Task: estimate the r²SCAN result for Na2WTcO6 in P21/c.
Answer: volume 11.3 A^3/atom

Task: estimate the r²SCAN result for NiNbS2 in P63mc (remark: the magnetic order is undecided).
Answer: maximum magnetic moment on an individual atom 0.29 μB, μ_0M_s 0.07 T, absolute DOS spin polarization at E_F 35 % and lowest energy among non-FM spin configurations, referenced to FM 1 meV per magnetic atom

Task: estimate the r2SCAN+U result for barium cobalt orthosilicate in P63.
Answer: formation energy -2.72 eV atom⁻¹

Q: What does r²SCAN give for V2ReMn in Fm-3m?
A: The magnetic moment per atom is 0.04 Bohr magnetons per atom.

Task: estimate the r2SCAN+rVV10 result for Cs2SbBrCl4 in I4mm.
Answer: formation energy -1.70 eV atom⁻¹

Q: What does r²SCAN give for Ra2SrWO6 in I4/m?
A: The magnetic moment per atom is 0.00 Bohr magnetons per atom.

Q: What does r²SCAN give for Sr3Fe3O8 in Cmmm?
A: The volume is 12.2 A^3/atom.

Task: estimate the r2SCAN+U+rVV10 result for Ca2Mn3O8 in C2/m.
Answer: formation energy -2.43 eV atom⁻¹

Q: What does r²SCAN give for BaSr2W2O9 in R-3m?
A: The volume is 13.2 A^3/atom.

Task: estimate the r²SCAN result for Os2VAl in Fm-3m.
Answer: bulk modulus B 292 GPa

Task: estimate the r2SCAN+U+V (U and V by linear response) result for SrOs2O6 in R32 (element: Os).
Answer: highest r2SCAN+U+V on-site magnetic moment 1.25 μB

Q: What does r2SCAN+rVV10 give for AlAcF6 in R-3m?
A: The formation energy is -4.27 eV atom⁻¹.

Q: What does r2SCAN+D3 give for NaCl-type copper(I) iodide?
A: The formation energy is 0.05 eV atom⁻¹.
When CuI (F-43m) is measured, the formation enthalpy is -0.351 eV/atom (298.15 K).

Q: What does r²SCAN give for Li15Sn2Si in P6/mmm?
A: The volume is 16.9 A^3/atom.

Q: What does r²SCAN give for SrCdPF in P4/nmm?
A: The volume is 20.2 A^3/atom.

Task: estimate the r²SCAN result for MgAl2Se4 in R-3m.
Answer: formation energy -1.14 eV atom⁻¹